At the HSE06 level, Fe on Si's site in 3C-SiC in F-43m (charge -1, 5 unpaired electrons) (remark: its small supercell probably lowers the symmetry) shows an on-site force constant of Fe (in any direction) of 18.2 eV/Å².

At the PBEsol level, Fe on Al's site in wurtzite AlN in P63mc (neutral, 5 unpaired electrons) shows an on-site force constant of Fe (softest direction) of 16.3 eV/Å², an on-site force constant of Fe (intermediate direction) of 17.8 eV/Å² and an on-site force constant of Fe (stiffest direction) of 17.8 eV/Å².